formula	system	theory	remark	average energy above the valence band maximum of the Ti d level in the conduction band [eV]	lower edge of the Ti d level in the conduction band relative to the VBM [eV]	upper limit of the conduction-band Ti d level above the valence band maximum (VBM) [eV]	fractional occupancy f of the Ti d resonance in the conduction band [%]	Ti site-projected character of the CB-resonant Ti d state [%]
Ti-doped 4H-SiC (P6₃mc, 3.0×10²¹ cm⁻³, 6.25% of C sites substituted)	neutral dopant in a periodic supercell, quasi-cubic site with 4 Si neighbors, undoped r2SCAN lattice parameters, C<sub>s</sub> site symmetry, without SOC	HSE06 on r²SCAN geometries	not checked against measurements; the structure may be peculiar to so small a cell	4.42	3.32	6.26	0.0	40